{"compound": "AlH2(N(CH3)3) adsorbed on Al/Ir-terminated IrAl(110)", "method": "rev-vdW-DF2", "remark": "a bond is so stretched that an adsorbate may be little more than its pieces; some starts fell apart, so it may be short-lived", "nearest-neighbour Al_ads–Ir_surf distance [Å]": 2.45, "shortest Al_ads–Al_surf distance [Å]": 2.88, "nearest-neighbour H_ads–Ir_surf distance [Å]": 1.65, "aluminum–nitrogen bond length in the adsorbate [Å]": 2.08, "longest C-N bond length in the adsorbate [Å]": 1.49, "aluminum–hydrogen bond length in the adsorbate [Å]": 1.61}